DFT results

elementary step Cu(acac)2* → Cu(acac)* + acac* on Al-terminated θ-CuAl$_{2}$(001) with 3.8 CH$_{3}$ nm⁻² preadsorbed, 1.83 nm² cell, acac: acetylacetonate
functional: rev-vdW-DF2
remark: the surface itself rearranges; the search may have missed a lower arrangement of the layer
d(Cu–O) at the transition state for the bond being cleaved: 3.41 Å
magnitude of the imaginary frequency at the transition state in the rigid-slab approximation: 46 cm⁻¹
zero-point vibrational energy correction to the forward reaction barrier: -0.01 eV